Computed values

beta-KrF2 by vdW-DF3-opt2 => computed Eg^dir 2.807 eV
RbCdTlCl6 (P312) by HSE06 => computed Eg^dir 3.760 eV